{"compound": "a-Hf₀.₇Zn₀.₃O₁.₇ on a 4H-SiC substrate", "method": "r²SCAN with hybrid band edges", "remark": "a learned potential made the glass; this method failed a lab check: barrier for electrons", "conduction band offset (Hf₀.₇Zn₀.₃O₁.₇ relative to 4H-SiC) [eV]": 0.491}
{"compound": "1T'-MoTe₂(001)/Cu₂CdSiSe₄(110)", "method": "r²SCAN+rVV10 with HSE06 band edges", "remark": "this method failed a lab check: a barrier's change between two metals on one substrate", "Ec − EF at the interface [eV]": 1.05, "EF − Ev at the interface [eV]": 0.52}